Simulation summary

| crystal | case | method | remark | result |
|---|---|---|---|---|
| bare TiN(100) | reaction 4 PC8H18O3* → P2C16H34O5* + PC8H19O3* + PC8H17O3* + H2O* at a full inhibitor layer of octylphosphonic acid (bound by OctPO3H2 → PC8H18O3* + ½ H2; 5.0 per nm²), 1.78 nm² cell | r²SCAN+rVV10 | this method missed its lab check on layers' densities and losses; other bonds change too; the products may lie far above their lowest places | reaction energy (to the adsorbed products) 1.47 eV |
| Mo(110) with a half monolayer of threefold-hollow O in a (2×1) cell, compared with amorphous SiO<sub>2</sub> at 4.1 OH nm⁻² | initial uptake of tricarbonyl(trimethylenemethane)ruthenium with no inhibitor, precursor at 10 Pa | transition-state theory on rev-vdW-DF2//r²SCAN+rVV10 (no better than guessing on published processes) | this method missed its lab check on sticking probabilities; first steps on ideal surfaces, not a film's selectivity; one patch of a glass that a learned potential made; the limits are for a further step that takes 1 s or no time; the reference surface relaxed to a lower form; the slab has a lower form; this approach missed its lab check on selectivity; uptake on O-covered Mo is rough | lower limit of log10 of the uptake rate on O-covered Mo over that on SiO2 (150 °C) 0.6; lower limit of log10 of the uptake rate on O-covered Mo over that on SiO2 (250 °C) 0.5; lower limit of log10 of the uptake rate on O-covered Mo over that on SiO2 (350 °C) 0.5; upper limit of log10 of the uptake rate on O-covered Mo over that on SiO2 (150 °C) 5.3; upper limit of log10 of the uptake rate on O-covered Mo over that on SiO2 (250 °C) 6.5; upper limit of log10 of the uptake rate on O-covered Mo over that on SiO2 (350 °C) 7.6 |
| clean Ru(0001) surface | reaction CoCp(CO)2 → Co(C5H5)(CO)* + CO* (CoCp(CO)2 = dicarbonyl(cyclopentadienyl)cobalt) at a full inhibitor layer of acetic acid (bound by AcOH → C2H3O2* + ½ H2; 7.6 per nm²), 1.57 nm² cell, gas at 10 Pa | transition-state theory on optB88-vdW//r²SCAN+rVV10 | not checked against measurements; from a constrained structure, not a true saddle; its electronic state is in doubt; the inhibitors move aside, over an unknown barrier; with estimated vibrations | log10 of the rate constant of the reaction from the adsorbed state in s⁻¹ (250 °C) -52.4 |
| amorphous HfO<sub>2</sub> surface with an OH density of 6.7 nm⁻² | (cyclopentadienyl)tris(dimethylamido)hafnium adsorbed on a full inhibitor layer of 1,2,4-triazole (bound by triazole + OH* → C2H2N3* + H2O; 4.2 per nm²), 1.19 nm² cell | transition-state theory on ωB97M-V//r²SCAN+rVV10 | not checked against measurements; one patch of a glass that a learned potential made; with estimated vibrations | log10 of the rate constant of molecular desorption in s⁻¹ (150 °C) 11.5 |
| native oxide of Co metal (wurtzite CoO(0001) model, 5.7 bridging OH groups per nm²) | reaction Ru(PhEt)(Et-chd) → Ru(PhEt)* + Et-chd (Ru(PhEt)(Et-chd) = (1-ethyl-1,4-cyclohexadiene)(ethylbenzene)ruthenium), 1.40 nm² cell | r²SCAN+rVV10 | this method missed its lab check on barriers; a lower path may exist | transition-state energy (relative to the separated reactants) 0.24 eV |
| clean W(110) surface | bis(tert-butylimido)bis(dimethylamido)molybdenum adsorbed on a full inhibitor layer of butanethiol (bound by BuSH → C4H9S* + ½ H2; 6.1 per nm²), less one molecule per cell,, 1.48 nm² cell | optB88-vdW//r²SCAN+rVV10 | not checked against measurements; the reference layer relaxed to a lower form | molecular adsorption energy (negative if bound) -1.05 eV |
| amorphous Al<sub>2</sub>O<sub>3</sub> surface with an OH density of 7.2 nm⁻² | reaction O-[C4H12NSi]* + WF6 → O-WF5* + [C4H12NSi]F at a full inhibitor layer of bis(dimethylamino)dimethylsilane (bound by SiMe2(NMe2)2 + H* → SiC4H12N* + C2H7N; 1.8 per nm²), 1.11 nm² cell, gas at 10 Pa | transition-state theory on HSE06-D3(BJ)//r²SCAN+rVV10 | not checked against measurements; an unconfirmed saddle; one patch of a glass that a learned potential made; the slab has a lower form; with estimated vibrations | log10 of the rate constant of the reaction from the adsorbed state in s⁻¹ (400 °C) 0.4 |
| bare Ir(111) | reaction HfCl4 → HfCl3* + Cl* at a full inhibitor layer of butanethiol (bound by BuSH → C4H9S* + ½ H2; 5.7 per nm²), less one molecule per cell,, 1.59 nm² cell, gas at 10 Pa | transition-state theory on rev-vdW-DF2//r²SCAN+rVV10 | not checked against measurements; with estimated vibrations | Arrhenius activation energy of the reaction from the adsorbed state (250 °C) 1.29 eV; log10 of the rate constant of the reaction from the adsorbed state in s⁻¹ (250 °C) 0.7; log10 of the reverse rate constant in s⁻¹ (250 °C) 4.2; log10 of the forward rate per site in s⁻¹, ignoring the reverse reaction (250 °C) -6.9 |
| (2×1)-reconstructed Si<sub>0.5</sub>Ge<sub>0.5</sub>(100) with each dimer atom capped by one H | MoOCl4 adsorbed, 1.22 nm² cell, gas at 10 Pa | transition-state theory on optB88-vdW//r²SCAN+rVV10 | not checked against measurements; an electron probably moves on adsorption; one random arrangement of the alloy | log10 of the equilibrium fractional coverage by the intact molecule, ignoring reactions (250 °C) -3.5 |
| OH-terminated a-MoO<sub>3</sub> (4.1 OH/nm²) as a model for molybdenum native oxide | reaction [C4H9O3P]H* + MoCl5 → [C4H9O3P]MoCl4* + HCl at a full inhibitor layer of butylphosphonic acid (bound by BuPO3H2 + OH* → PC4H10O3* + H2O; 3.4 per nm²), 1.46 nm² cell, gas at 10 Pa | transition-state theory on rev-vdW-DF2//r²SCAN+rVV10 | not checked against measurements; a chelated product may be lower; from a constrained structure, not a true saddle; one patch of a glass that a learned potential made; the products lie above the transition state; the separated products may be too high; with estimated vibrations | log10 of the net rate per site in s⁻¹, ignoring competing reactions (250 °C) -0.5; log10 of the net rate per site in s⁻¹, ignoring competing reactions (400 °C) -0.1; log10 of the net rate per site in s⁻¹, ignoring competing reactions (550 °C) 0.2 |
| clean Cu(100) surface | reaction RuO4 → RuO3* + O*, 1.01 nm² cell, gas at 10 Pa | transition-state theory on optB88-vdW//r²SCAN+rVV10 | r2SCAN+rVV10 missed its lab check on sticking probabilities; a higher saddle may lie on the way; the path was followed in a higher electronic state | Arrhenius activation energy of the reaction from the adsorbed state (250 °C) 0.30 eV; log10 of the rate constant of the reaction from the adsorbed state in s⁻¹ (250 °C) 9.1; log10 of the reverse rate constant in s⁻¹ (250 °C) 4.5; log10 of the reaction probability per collision (250 °C) 0.0 |
| Si(110), with one H on each top Si atom | Si3H8 adsorbed, 1.25 nm² cell, gas at 10 Pa | transition-state theory on ωB97M-V//r²SCAN+rVV10 | not checked against measurements | log10 of the equilibrium fractional coverage by the intact molecule, ignoring reactions (250 °C) -8.7 |